[DFT-PBEsol] single Ru atom adsorbed on the Pt(111) surface at a biaxial tensile strain of 3%: nearest-neighbour distance to Pt at the saddle point for the most facile hop = 2.37 Å, height h at the TS of the most favorable hop, above the top atom of the clean surface = 1.62 Å, Bader charge at the saddle point of the lowest-barrier hop = 0.41 e, Hirshfeld spin moment (absolute value) of the diffusing adatom at the top of the lowest hopping barrier = 2.18 μ_B